First-principles data

[DFT (PBEsol)] orthorhombic YTaN₂O (Pnma): wavenumber of the lowest-lying optical phonon at the Brillouin zone centre (negative if imaginary) = -97.29 1/cm
[DFT (PBEsol)] hexagonal VCu₂ (P6/mmm): wavenumber of the lowest-lying optical phonon at the Brillouin zone centre (negative if imaginary) = 78.92 1/cm
[PET-MAD-S 1.6+D3(BJ) (machine-learned potential)] monoclinic SrBiBS₄ (C2/m): wavenumber of the lowest-lying optical phonon at the Brillouin zone centre (negative if imaginary) = -31.53 1/cm
[DFT (PBEsol)] hexagonal ordered CaZnSi₀.₅Ge₀.₅ (P6̄m2): wavenumber of the lowest-lying optical phonon at the Brillouin zone centre (negative if imaginary) = 57.90 1/cm
[PET-OMat-S (machine-learned potential)] monoclinic Pd₈Si₂P (C2/m): wavenumber of the lowest-lying optical phonon at the Brillouin zone centre (negative if imaginary) = 60.59 1/cm
[PET-MAD-S 1.6 (machine-learned potential)] hexagonal Hf₄GePN₂ (P6̄m2): wavenumber of the lowest-lying optical phonon at the Brillouin zone centre (negative if imaginary) = 81.96 1/cm
[DFT (PBEsol)] monoclinic InAuNiSn (C2/m): wavenumber of the lowest-lying optical phonon at the Brillouin zone centre (negative if imaginary) = 57.82 1/cm
[PET-OMat-S (machine-learned potential)] cubic VRu₃ (Pm3̄m): wavenumber of the lowest-lying optical phonon at the Brillouin zone centre (negative if imaginary) = 129.7 1/cm
[DFT (PBEsol)] rhombohedral HgGa₄P₄Se (R3m): wavenumber of the lowest-lying optical phonon at the Brillouin zone centre (negative if imaginary) = 22.85 1/cm
[PET-MAD-S 1.6 (machine-learned potential)] monoclinic Ca₂RuSi₂ (C2/m): wavenumber of the lowest-lying optical phonon at the Brillouin zone centre (negative if imaginary) = 108.7 1/cm
[SevenNet-l3i5 (machine-learned potential)] MgCoZn12 (C2/m): wavenumber of the lowest-lying optical phonon at the Brillouin zone centre (negative if imaginary) = 57.48 1/cm
[PET-MAD-S 1.6 (machine-learned potential)] Mg3YCu3 (P63/m): wavenumber of the lowest-lying optical phonon at the Brillouin zone centre (negative if imaginary) = 51.04 1/cm